{"formula": "VMnFe4", "sg": "F-43m", "xc": "GGA-PBEsol", "remark": "doubtful", "bulk modulus [GPa]": 175}
{"formula": "CdCl2-type cobalt dichloride", "sg": "R-3m", "xc": "optB88-vdW", "bulk modulus [GPa]": 30, "experiment": "bulk modulus = 22.9 GPa"}
{"formula": "Au7In2Ga2", "sg": "C2/m", "xc": "GGA-PBEsol", "bulk modulus [GPa]": 102}
{"formula": "Sc5Ag4In", "sg": "P4/mmm", "xc": "SevenNet-l3i5 (machine-learned potential)", "bulk modulus [GPa]": 68}
{"formula": "HfPtS2Se2", "sg": "Cm", "case": "at the lattice parameters of HfSnS2Se2", "xc": "r2SCAN+rVV10", "bulk modulus [GPa]": 17}
{"formula": "Mg2PtAl", "sg": "P63/mmc", "xc": "PET-OMat-S (machine-learned potential)", "bulk modulus [GPa]": 90}
{"formula": "Pt8Li", "sg": "I4/mmm", "xc": "MACE-MPA-0 (machine-learned potential)", "bulk modulus [GPa]": 219}
{"formula": "Ni2CuSn", "sg": "P4/mmm", "xc": "HSE", "bulk modulus [GPa]": 158}